Computed values

β-phase ZrF$_4$(100), reaction Zr(hfac)3* + F* → Zr vacancy + ZrF(hfac)3(g) at a top Zr atom (originally bonded to 6 F), 1.54 nm² slab cell by HSE06-D3(BJ)//r2SCAN+rVV10 (remark: not checked against measurements; a state may be metastable; crowded by its periodic images) -> desorption energy (E$_{des}$) of the etch product 2.34 eV
fivefold site on the (01$\bar{1}$2) surface of GaF$_3$, reaction Ga(HCOO)3* → Ga vacancy + Ga(HCOO)3(g) at a top Ga atom (originally bonded to 5 F), 2.01 nm² slab cell by ωB97M-V//r2SCAN+rVV10 (remark: not checked against measurements; a state may be metastable) -> desorption energy (E$_{des}$) of the etch product 5.17 eV